According to revTPSS, a neutral sulfur-site vacancy (V_S) (next to 2 Mo and 1 Nb) in NbWMo₂S₈ in No. 25 (24-atom supercell) has a DOS near E_F (about ±0.4 eV) of 0.239 states/eV per atom.

According to PBE+D3, a (112̄0) slab of Cd₃ZnS₂Se₂ in No. 160 (d_slab = 10.3 Å) (remark: doubtful: it includes the strain energy of another functional's geometry) has a surface energy σ of 0.49 J m-2.